Pt4Se4Te3S (space group P3m1) was studied in vdW-DF2, where its density of states within about 0.4 eV of the Fermi level equals 0.299 states/eV per atom. A (100)-oriented surface of TiGeSi (space group #43) (3.7 Å thin film) was studied in PBEsol, where its density of states within about 0.4 eV of the Fermi level equals 0.750 states/eV per atom. Within r²SCAN, A15 Nb3Al (space group Pm-3n) is found to have a density of states within about 0.4 eV of the Fermi level of 1.188 states/eV per atom. The (11-20) surface of NiAs-type NiTe (space group P63/mmc) (9.9 Å film) was studied in PBEsol, where its density of states within about 0.4 eV of the Fermi level equals 0.715 states/eV per atom. Within PBE, Ta substituting for Nb (site 1 of 3) in Hf2Nb3WN6 (space group P3m1) (16.7% Ta) is found to have a density of states within about 0.4 eV of the Fermi level of 0.316 states/eV per atom. Within r²SCAN, the hafnium carbide HfC (space group #139) is found to have a density of states within about 0.4 eV of the Fermi level of 0.124 states/eV per atom. A hafnium dopant on a calcium site in calcium beryllium germanide CaBe2Ge2 (space group #129) (substitution level 1/8) was studied in PBEsol, where its density of states within about 0.4 eV of the Fermi level equals 0.179 states/eV per atom. Within r²SCAN, an indium dopant on a zinc site in intermetallic Y2PtZn (space group #123) (substitution level 1/8) is found to have a density of states within about 0.4 eV of the Fermi level of 0.535 states/eV per atom. MnP-type PtSi (biaxially strained by -2% in the (001) plane) was studied in LDA (VWN), where its density of states within about 0.4 eV of the Fermi level equals 0.252 states/eV per atom. Within rev-vdW-DF2, Sb substituting for S (next to 3 W) in TaWS4 (space group P-6m2) (25% Sb) is found to have a density of states within about 0.4 eV of the Fermi level of 0.631 states/eV per atom. Ta2Se3S (space group #156) was studied in PBE+D3(BJ), where its density of states within about 0.4 eV of the Fermi level equals 0.483 states/eV per atom. Within PBE, the hafnium tungsten oxide HfWO4 (space group #22) is found to have a density of states within about 0.4 eV of the Fermi level of 0.456 states/eV per atom. the tin germanide SnGe2 (space group #156) was studied in PBE, where its density of states within about 0.4 eV of the Fermi level equals 0.096 states/eV per atom. Within PBE, AlPb3 (space group Pm-3m) (remark: doubtful) is found to have a density of states within about 0.4 eV of the Fermi level of 0.580 states/eV per atom. A sulfur dopant on a nitrogen site (site 2 of 2) in B3N2P (space group #156) (substitution level 1/8) was studied in revTPSS, where its density of states within about 0.4 eV of the Fermi level equals 0.091 states/eV per atom. Within r²SCAN, PaSO (space group #216) is found to have a density of states within about 0.4 eV of the Fermi level of 1.321 states/eV per atom. Within r²SCAN, WMoN2 (space group P-6m2) (under +1% of biaxial strain in the (0001) plane) is found to have a density of states within about 0.4 eV of the Fermi level of 0.565 states/eV per atom. Within r2SCAN+D3(BJ)-ATM, TiTaAlC (space group P63mc) is found to have a density of states within about 0.4 eV of the Fermi level of 0.324 states/eV per atom. the niobium vanadium nitride NbVN2 (space group #25) was studied in TPSS (remark: doubtful: the average over energy may be far from the value at the Fermi level itself, and can even change the other way), where its density of states within about 0.4 eV of the Fermi level equals 0.177 states/eV per atom. Within PBEsol, TiNi4As2 (space group P42/mnm) is found to have a density of states within about 0.4 eV of the Fermi level of 0.802 states/eV per atom. A manganese dopant on a niobium site in D022 NbAl3 (space group #139) (20% Mn doping) was studied in PBE, where its density of states within about 0.4 eV of the Fermi level equals 0.186 states/eV per atom, its spin polarisation near the Fermi level equals 7.64 %, its net spin moment of the cell equals 1.938 μB and its largest spin moment on one atom equals 2.072 μB. HfZr3TiN5 (space group R3m) was studied in PBEsol, where its density of states within about 0.4 eV of the Fermi level equals 0.315 states/eV per atom. A chlorine dopant on a nitrogen site (next to 6 Ti) in titanium chromium nitride Ti3CrN4 (space group #221) (6.25% Cl doping) was studied in PBEsol, where its density of states within about 0.4 eV of the Fermi level equals 0.421 states/eV per atom, its spin polarisation near the Fermi level equals 7.94 %, its net spin moment of the cell equals 10.07 μB and its largest spin moment on one atom equals 2.152 μB. Within PBEsol, a neutral Sc-on-Cd antisite in NaScHgCd (space group P4mm) (32-atom cell) is found to have a density of states within about 0.4 eV of the Fermi level of 0.753 states/eV per atom.